Calculated properties

Sr2BiBr2 in I4/mmm
functional: HSE06 hybrid DFT
remark: doubtful
N(E) within ~0.2 eV of EF: 0.245 states/eV per atom

LaZnAl in C2/m
functional: r2SCAN meta-GGA
λep: 0.686
300 K electron mean free path: 3.047 nm